Compound & Space group & Case & Theory & Total magnetic moment difference (cell with one vacancy minus perfect cell) [μB] \\
\hline
Hg₂Zn₂TeSe₃ & C2, No. 5 & neutral vacant Hg site & r2SCAN+rVV10 & 0.65 \\
RuSi₂O₆ & P4₂/mnm, No. 136 & neutral vacant O site & DFT-r2SCAN & 0.06 \\